Computed values

Formula; Symmetry; Method; Bulk modulus B0 [GPa]
CsScO(CO3); P-62m; r²SCAN+rVV10; 95
PaO2Br; Cmcm; r2SCAN; 40